Simulation summary

When Fe5Si7 (I4mm) (-3% biaxial strain in the (001) plane, other dimensions held) is calculated with PBEsol, the D(E) averaged from about 0.4 eV below to about 0.4 eV above E_F is 0.786 states/eV per atom, the spin polarisation of the electronic states near the Fermi level is -16.97 %, the highest spin moment of any atom is 0.391 μ_B and the average in-plane stress (tensile positive) is -16.57 GPa.